First-principles data

We ran a collision-limit estimate on PBE0-D3(BJ) on the gas-phase reaction AlMe3(SMe2) → AlMe3 + Me2S (remark: not checked against measurements) and found that its log₁₀ of the upper-bound high-pressure-limit rate coefficient in s⁻¹ at 200 °C is 9.5, its log₁₀ of the upper-bound high-pressure-limit rate coefficient in s⁻¹ at 300 °C is 10.9 and its log₁₀ of the upper-bound high-pressure-limit rate coefficient in s⁻¹ at 400 °C is 11.8.
We ran a collision-limit estimate on CCSD(T)//PBE0-D3(BJ) on the gas-phase reaction AlH(NMe2)2 → Al(NMe2)2 + H (remark: not checked against measurements) and found that its log₁₀ of the upper-bound high-pressure-limit rate coefficient in s⁻¹ at 200 °C is -23.5, its log₁₀ of the upper-bound high-pressure-limit rate coefficient in s⁻¹ at 300 °C is -16.5 and its log₁₀ of the upper-bound high-pressure-limit rate coefficient in s⁻¹ at 400 °C is -11.6.